crystal & case & theory & remark & E(+1/0) − E$_V$, with E$_V$ of Si$_{0.75}$Ge$_{0.25}$ [eV] \\
\hline
a Si vacancy near the interface of nitrided SiO2 on Si0.75Ge0.25(110) strained to Si & 2.7 Å into the Si0.75Ge0.25 from interface 1, at a site bonded to 2 Ge + 2 Si & TASK & one site in one model; one charge is only metastable; a nearby site is lower; a lower state of another sort isn't counted; the defect moves or rebonds away from this site; includes a wider rearrangement of the stack; its rebonding leaves an atom further out short of a bond; not converged with the cell's size; the same calculation in HSE06 missed its lab check & -0.13 \\